Calculated properties

At the one-shot HSE06 on r2SCAN+rVV10 orbitals and geometries level, a free-standing (101) film of 6 cation layers cut from anatase (I41/amd) TiO2 (2×1 cell, bare, doped with 1 Al for Ti and 1 F for O per 39 Å² cell, dopants in the second cation layer) (remark: not checked against measurements) shows a solution energy (taking up corundum and HF and giving off rutile TiO2 and H2O) of -0.277 eV per Al.
According to LDA on r2SCAN+rVV10 geometries, a Pca2_1 ZrO2 (100) slab in vacuum (6 cation layers) (polar along c, 1×2 lateral cell, bare faces, Al–F co-doping (1 Al for Zr, 1 F for O) per 51 Å², at the outermost cation layer) (remark: not checked against measurements; the doped film is only metastable) has a solution energy per Al, taking up corundum and HF and giving off monoclinic ZrO2 and H2O of -1.481 eV per Al and a doping-induced change in the vacuum level difference (dopant-side surface minus opposite surface) of 0.72 eV.
According to r2SCAN on r2SCAN+rVV10 geometries, a free-standing (111) film of 6 cation layers cut from polar orthorhombic (Pca21) HfO2 (polar axis c, with 1 × (OH⁻ added on the positive face and H⁺ added on the negative face), doped with 2 Al for Hf and 1 O vacancy per 45 Å² cell, dopants in the middle layers) (remark: not checked against measurements; the doped film is only metastable) has an E_sol (α-Al2O3 and m-HfO2 references) of 1.391 eV per Al.